Calculated properties

Within vdW-DF3-opt2, Fe at the Ru position (Fe_{Ru}) in cubic Ta₃Ru [No. 223] (site fraction 1/8) is found to have a DOS within ~0.4 eV of EF of 0.663 states/eV per atom.
Within PBEsol, a neutral P vacancy (next to 4 In) in In3GaP3As [Amm2] (32-atom cell) (remark: doubtful) is found to have a cell spin magnetic moment of 0.220 μ_B and a max. atomic spin moment ms of 0.021 μ_B.
tetragonal MgAg₂Cu [No. 119] was studied in HSE06, where its DOS within ~0.2 eV of EF equals 0.246 states/eV per atom and its ⟨vF⟩ equals 14.66 10⁵ m/s.
Within r2SCAN, Cu substituting for Au in δ-AuSn [P63/mmc] (1 in 16) is found to have a substitutional energy of 0.29 eV.